DFT results

| crystal | system | method | highest occupied level of the slab (after the step, with any gaseous product gone, relative to vacuum) [eV] | lowest unoccupied level of the slab (after the step, with any gaseous product gone, relative to vacuum) [eV] | change in the cell's outward dipole (after the step, with any gaseous product gone, from the surface before the step) [e Å] |
|---|---|---|---|---|---|
| (101) face of α-cristobalite (SiO2) bearing 4.9 single silanols (≡Si–OH) per square nanometre | reaction O-H* + SiH3Cl → O-SiH3* + HCl (first ligand exchange), 1.63 nm² cell | r2SCAN+rVV10 | -7.96 | -1.48 | 0.18 |